DFT results

Calculations on Sr2PtAg (R3m, no. 160) with PET-MAD-S 1.6 (machine-learned potential) yield a lowest optical phonon at the zone centre (negative if imaginary) of 66.49 cm⁻¹. With SG4, we obtain for WRuCu (I4mm) a lowest optical phonon at the zone centre (negative if imaginary) of 159.8 cm⁻¹. Calculations on MgGa2S2Se2 (P1, no. 1) with LC-ωPBE yield a lowest optical phonon at the zone centre (negative if imaginary) of 96.70 cm⁻¹. Calculations on NbRu8 (I4/mmm, no. 139) with PET-OMat-S (machine-learned potential) yield a lowest optical phonon at the zone centre (negative if imaginary) of 115.2 cm⁻¹. With MACE-MPA-0 (machine-learned potential), we obtain for Ta2Cr3C2N3 (P3m1, no. 156) a lowest optical phonon at the zone centre (negative if imaginary) of 55.77 cm⁻¹. With DFT-PBEsol, we obtain for Cs3NaNb4O12 (Im-3m, no. 229) a lowest optical phonon at the zone centre (negative if imaginary) of -296.0 cm⁻¹. With DFT-PBEsol, we obtain for Mg2Pb2P3As (C2, no. 5) a lowest optical phonon at the zone centre (negative if imaginary) of 51.77 cm⁻¹. Calculations on C5H8NO3PS (P21/c, no. 14) (at 4.5 GPa) with MACE-MPA-0+D3(BJ) (machine-learned potential) (remark: doubtful: it relaxed to a cell whose proportions differ from the given one's by over 8%) yield a lowest optical phonon at the zone centre (negative if imaginary) of 65.43 cm⁻¹.